Computed values

compound	space group	system	functional	remark	Fermi contact term of the ¹¹⁹Sn hyperfine interaction [MHz]	axial component b of the tin-119 hyperfine tensor (A∥ = A_iso + 2b) [MHz]
rutile SnO2	P42/mnm, No. 136	Cu on the Sn site, charge 0, spin 3/2, about C2v symmetry, nucleus: Sn with 6 O at 2.05 to 2.08 Å, 3.69 Å from the atom with the most spin, mean of 4 alike	PBEsol on HSE06 geometries	the ground state is unsure; the isotropic part lacks core polarization	6.46	-1.82